Compound; Symmetry; System; Functional; Remark; Result; measured
CrVP2O8F2; P-1; -; DFT (PBEsol); -; maximum local spin moment 2.209 μ_B; -
MnS2; -; sheet; optB86b-vdW+U; -; maximum local spin moment 3.627 μ_B; -
Na3Sr3La3OF17; P1; -; r2SCAN+D4; -; maximum local spin moment 0.903 μ_B; -
LaFe; R-3m; -; HSE06 hybrid DFT; doubtful: the result may owe much to the strain of another method's geometry; maximum local spin moment 2.813 μ_B; -
Cs2MoOF5(100) slab; I4mm; 9.7 Å thick film; HSE06 hybrid DFT; -; maximum local spin moment 0.533 μ_B; -
Be26AsTe27; F-43m; -; r2SCAN meta-GGA; doubtful; maximum local spin moment 0.160 μ_B; -
copper(II) molybdate-III(001) slab; P-1; 17.4 Å thick film; HSE06 hybrid DFT; "not the ground state; doubtful: two programs disagree under PBEsol"; maximum local spin moment 0.778 μ_B; -
CaCu3O4; Cmmm; -; BEEF-vdW; doubtful: the moment doesn't fit the electron count, so bands are partly filled on this k-mesh; maximum local spin moment 0.344 μ_B; -
Na2MnTeO6; R3; -; r2SCAN meta-GGA; -; maximum local spin moment 2.641 μ_B; -
MgMn2F6(10-11) slab; R-3; 9.2 Å thick film; HSE06 hybrid DFT; -; maximum local spin moment 4.370 μ_B; -
L12 FePd3; -; Ru-on-Pd substitution (RuPd), 1 in every 24 substituted; DFT (PBEsol); -; maximum local spin moment 3.307 μ_B; -
Ba2CaFeO6; Fm-3m; -; HSE06 hybrid DFT; -; maximum local spin moment 2.642 μ_B; -
Sr8RuIrO12; R-3; -; HSE06 hybrid DFT; -; maximum local spin moment 2.100 μ_B; -
dittmarite-type KH2MnPO5(100) slab; -; 8.5 Å thick film; HSE06 hybrid DFT; not the ground state; maximum local spin moment 4.605 μ_B; -
Mg2MnCl6; C2/m; -; r2SCAN meta-GGA; -; maximum local spin moment 4.561 μ_B; -
CrZrCN(11-20) slab; R3m; 4.7 Å thick film; HSE12s; "not the ground state; doubtful: the cells may be in different spin or electronic states, so their differences needn't come from the stated change"; maximum local spin moment 2.622 μ_B; -
NaMoTl2F6; Fm-3m; -; r2SCAN meta-GGA; -; maximum local spin moment 2.555 μ_B; -
scheelite gadolinium niobate(001) slab; -; 11.0 Å thick film; HSE06 hybrid DFT; -; maximum local spin moment 6.939 μ_B; -
HoCsSe2; R-3m; -; PBEsol+SOC; -; "maximum local spin moment 3.607 μ_B; magnitude of the largest atomic orbital magnetic moment 3.395 μ_B"; -
Al4CO4 (aluminum tetraoxycarbide); Cmc21; Nb-on-Al substitution (NbAl) (site 3 of 3), 12.5% Nb-doped; HSE06 hybrid DFT; doubtful: differences from other cells or methods may come from unequal k-meshes, smearings or other settings; maximum local spin moment 0.897 μ_B; -
PbFe2HfO6; Amm2; -; PBEsol+U; not the ground state; maximum local spin moment 4.229 μ_B; -
BiFeAl2O6; R3; -; r2SCAN+rVV10; not the ground state; maximum local spin moment 4.030 μ_B; -
Ga4Al2PAs5; R3; neutral antisite Ga on the P sublattice (GaP), 48-site supercell; DFT-LDA; -; maximum local spin moment 0.000 μ_B; -
Sc12CuIn3; P4/mmm; -; DFT (PBEsol); -; maximum local spin moment 0.411 μ_B; -
MgNiP2O7; C2; -; revTPSS; -; maximum local spin moment 1.678 μ_B; -
AuCrTe2; R-3m; -; HSE06 hybrid DFT; -; maximum local spin moment 3.365 μ_B; -
ilmenite ferrous titanate; R-3; -; HSE06 hybrid DFT; -; maximum local spin moment 3.682 μ_B; ordered moment 4 μB (for Fe, approximate, neutron diffraction)
RuTlF6; R-3m; -; HISS; -; maximum local spin moment 1.978 μ_B; -
ScVP2O8; C2/m; -; DFT (PBEsol); -; maximum local spin moment 1.450 μ_B; -
PbMnBr4; P2/m; 2D form, 3L; r2SCAN+D3(BJ); -; maximum local spin moment 4.627 μ_B; -
RbCrCl3; P-1; -; GAM; not the ground state; maximum local spin moment 3.779 μ_B; -
EuI2; Pbca; -; EV93; -; maximum local spin moment 6.690 μ_B; -